the half-reaction [TiF₃(OH)₂]⁻(aq) + e⁻ ⇌ [TiF₃(OH)₂]²⁻(aq) was studied in LC-ωPBE-D3(BJ)/SMD//B3LYP-D4 with no outer waters and a literature proton hydration energy (remark: the same calculation in ωB97M-V/SMD missed its lab check; the method's mean absolute error on like measurements is 0.44 V), where its standard reduction potential E° versus the standard hydrogen electrode equals -1.30 V.
the aqueous half-reaction [Cu(NH3)5(H2O)]³⁺ + e⁻ ⇌ [Cu(NH3)5]²⁺ + H2O was studied in PBE0-D3(BJ)/SMD//B3LYP-D4 with 12 explicit outer waters (remark: the method's mean absolute error on like measurements is 0.19 V), where its standard reduction potential E° versus the standard hydrogen electrode equals 1.98 V.
the aqueous half-reaction [Cu(C3H4N2)3(H2O)2]²⁺ + e⁻ ⇌ [Cu(C3H4N2)3]⁺ + 2 H2O (ligand, in any protonation state: imidazole) was studied in PBE0-D3(BJ)/SMD//B3LYP-D4 with 12 explicit outer waters (remark: the method's mean absolute error on like measurements is 0.19 V), where its standard reduction potential E° versus the standard hydrogen electrode equals 0.21 V.
Within r²SCAN-D4/SMD//B3LYP-D4 with 12 explicit outer waters, the single-electron reduction of the [V(NH₃)(H₂O)₅]³⁺ complex to [V(NH₃)(H₂O)₅]²⁺ in water (remark: the method's mean absolute error on like measurements is 0.30 V) is found to have a standard reduction potential E° versus the standard hydrogen electrode of -0.28 V.
Within r²SCAN-D4/SMD//B3LYP-D4 with no outer waters, the one-electron reduction of aqueous [WOF₅]⁻, with uptake of one H⁺, to [WF₅(OH)]⁻ (remark: the same calculation in ωB97M-V/SMD missed its lab check; the method's mean absolute error on like measurements is 0.26 V) is found to have a standard reduction potential E° versus the standard hydrogen electrode of -0.84 V.